r²SCAN predicts that CaIrAs [Pmc21, orthorhombic] has a volumetric mass density of 8.15 g/cc, a formation energy ΔEcp relative to the most competing phases of 29 meV/atom, a cohesive energy of the solid of 4.88 eV atom⁻¹ and a D(EF) of 0.57 per eV per atom.